Calculated properties

HgSnSe in P3m1 by GGA-PBEsol → bulk modulus K 30 GPa
dimorphite (As4S3) in Pnma, at p = 1 GPa by PBE0 → computed min. direct gap 3.337 eV
Ga5In3N5As3 in Pm by GGA-PBEsol → formation energy 0.14 eV per atom
HfNF in R-3m by HSE → formation energy -2.64 eV per atom